Simulation summary

Task: estimate the DFT-LDA result for trigonal Al$_3$P$_2$As (space group P3m1) (+0.75% strain applied along the [0001] axis) (remark: without LO-TO splitting).
Answer: highest optical phonon frequency at Γ 438 cm-1

Q: What does DFT (PBEsol) give for NbN (space group Fm-3m) (at 3 GPa) (remark: without LO-TO splitting)?
A: The highest optical phonon frequency at Γ is 419 cm-1.